Simulation summary

DD-r2SCANH with spin-orbit coupling predicts that Cu4TiS4 (space group P-43m) has a computed band gap of 2.3 eV.
DFT-r2SCAN predicts that C15 Laves phase CeIr2 has a volume of 18 Å³ per atom.